DFT results

| compound | symmetry | theory | remark | mixing energy relative to FeBiO4 and FeSbO4 in the Cmmm structure [meV atom⁻¹] |
|---|---|---|---|---|
| BiFe2SbO8 | Immm, #71 | r2SCAN+rVV10 | not the ground state; doubtful: the cell and its end members may not have kept one structure | 4.188 |